{"formula": "a Wulff-shaped particle of θ (C2/m) Al2O3", "case": "bare, from bulk and surface energies alone", "xc": "r²SCAN on r²SCAN+rVV10 geometries", "remark": "the same calculation in r2SCAN+rVV10 missed its lab check", "equivalent sphere diameter below which it is more stable than the α (corundum, R-3c) phase (at that phase's density) [nm]": 6.4}